Simulation summary

hybrid DFT (HSE06) run on Ge vacancy with added 4 H near the interface of pseudomorphic Si0.5Ge0.5 on Si(001), in the Si0.5Ge0.5, 3.5 Å away from interface 1 (remark: one site in one model; a nearby site is lower; a lower state of another sort isn't counted; not checked against measurements) finished: binding energy (positive if bound) relative to 4 separate atoms of interstitial H 8.1 Å into the Si0.5Ge0.5 (Fermi level at the VBM of Si0.5Ge0.5) = 7.18 eV